Computed values

| formula | symmetry | method | heat of formation [eV/atom] | measured |
|---|---|---|---|---|
| scandium hafnium nitride ScHf₂N₃ | No. 164 | r2SCAN+rVV10 | -2.12 | - |
| hafnium zirconium nitride Hf₂ZrN₄ | No. 62 | HSE06 | -1.72 | - |
| Y-Ni-In compound Y₂NiIn₈ | No. 123 | r2SCAN | -0.44 | - |
| rock-salt RbI | Fm-3m | r2SCAN+rVV10 | -1.71 | formation enthalpy -334 kJ/mol, or -1.73 eV/atom (cubic, 298 K) |
| barium palladium oxide Ba₂PdO₃ | No. 71 | r2SCAN+rVV10 | -2.26 | - |
| BaSrMgO3 | C2/c | HSE06 | -2.64 | - |
| Li-Cd-Tl compound Li₈CdTl₃ | No. 8 | r2SCAN | -0.26 | - |
| Ca2Pd6As5 | I4/mmm | r2SCAN | -0.70 | - |
| strontium chromium niobium oxide Sr₂CrNbO₆ | No. 194 | r2SCAN+U | -3.10 | - |
| Th3OsPt2 | Pnma | r2SCAN | -0.99 | - |
| hafnium nickel germanide HfNi₃Ge₂ | No. 12 | r2SCAN | -0.49 | - |
| actinium tantalum oxide AcTaO₄ | No. 36 | r2SCAN+rVV10 | -3.58 | - |
| strontium calcium manganese oxide SrCaMnO₄ | No. 107 | r2SCAN+U | -2.75 | - |
| LaOSe | No. 64 | HSE06+D3 | -2.83 | - |
| La₅Te₅S₂ | No. 12 | r2SCAN+rVV10 | -2.04 | - |
| silver iron molybdenum oxide AgFe₂Mo₃O₁₂ | No. 2 | r2SCAN+U | -1.73 | - |
| ruthenium oxide RuO₂ | No. 136 | vdW-DF-cx | -1.13 | formation enthalpy -305 kJ/mol (tetragonal, 298 K) |
| scheelite-type BaWO4 | I41/a | r2SCAN+U | -2.81 | formation enthalpy -2.947 eV/atom (298 K) |
| Ti5CoSb2 | I4/mcm | r2SCAN | -0.47 | - |
| Lu₂GeO₅ | No. 15 | r2SCAN | -3.14 | - |
| GeSb₁₂O₂₀ | No. 197 | r2SCAN | -1.38 | - |
| ZnMnTeO6 | P42nm | r2SCAN+U | -1.52 | - |
| HfTiN2 | P4/mmm | r2SCAN | -1.91 | - |
| Rh-Zn compound RhZn₆ | No. 15 | vdW-DF-cx | -0.21 | - |